Calculated properties

A boron atom occupying a nitrogen lattice site (B$_{N}$) (next to 1 Hf, 1 Ti and 4 Zr) in hafnium zirconium titanium nitride HfZr$_2$Ti$_2$N$_5$ (#8) (1/15 substitution) was studied in r2SCAN+D3(BJ)-ATM, where its density of states within about 0.4 eV of the Fermi level equals 0.356 states/eV per atom.